{"compound": "NbFeAs", "space_group": "Pnma", "method": "r²SCAN", "magnetization M [μB/atom]": 0.00}
{"compound": "Fe3TiSb2(PO4)6", "space_group": "P1, No. 1", "method": "r2SCAN+U", "magnetization M [μB/atom]": 0.11}
{"compound": "BaMnBr4", "space_group": "I41/amd", "method": "r2SCAN+U+rVV10", "magnetization M [μB/atom]": 0.00}
{"compound": "Mn4Pt15Sn", "space_group": "P4/mmm, No. 123", "method": "r²SCAN", "magnetization M [μB/atom]": 0.94}
{"compound": "FeGeF4", "space_group": "Pmn21, No. 31", "method": "r2SCAN+U", "magnetization M [μB/atom]": 0.00}
{"compound": "Ni2Rh7Ir2", "space_group": "P-1", "method": "r²SCAN", "magnetization M [μB/atom]": 0.24}
{"compound": "CuMg6ZnO8", "space_group": "P4/mmm, No. 123", "method": "r2SCAN+U", "magnetization M [μB/atom]": 0.00}
{"compound": "CoNi", "space_group": "C2, No. 5", "method": "r²SCAN", "magnetization M [μB/atom]": 1.27, "lab value": "Co0.5Ni0.5 (alloy, fcc, Fm-3m): saturation moment per atom 1.173 μB (298 K)"}